DFT results

r2SCAN + SOC run on CsSb(PO4)2 (P-3), conduction electrons finished: thermopower S with 1e+18 carriers/cm³ at 900 K = -649 μV K⁻¹, thermopower S with 1e+19 carriers/cm³ at 900 K = -450 μV K⁻¹, thermopower S with 1e+20 carriers/cm³ at 900 K = -255 μV K⁻¹, thermopower S with 1e+21 carriers/cm³ at 900 K = -74 μV K⁻¹